Computed values

compound, space group, case, functional, avg. NN distance r_NN [Å], geometric slab thickness excluding atomic radii [Å], shortest nearest-neighbor distance [Å]
TaNb, Cmmm, "(100) surface, 9.8 Å film", PBEsol, 2.756, 7.892, 2.709
ilmenite-type NiTiO3, -, "(0001)-oriented surface, thickness t = 9.2 Å", PBE, 1.871, 7.810, 1.832
Ni3Al4, C2/m, "(110) surface, 3.6 Å film", PBEsol, 2.356, 2.838, 2.304
rhombohedral CsKPtCl3Br3, R3m, "(11-20)-oriented surface, thickness t = 15.0 Å", PBE, 2.652, 14.50, 2.359
rhombohedral Ca2NBr, R-3m, "(11-20)-oriented surface, thickness t = 7.3 Å", PBEsol, 2.431, 6.113, 2.218
rhombohedral Li2TaSbO6, R-3, "(11-20)-oriented surface, thickness t = 7.8 Å", PBEsol, 1.919, 7.389, 1.805
trigonal ordered Cd0.5Zn0.5O, P3m1, "(11-20)-oriented surface, thickness t = 6.8 Å", PBEsol, 1.965, 5.429, 1.864
CuAl4, Immm, "(110) surface, 9.0 Å film", PBEsol, 2.678, 6.798, 2.592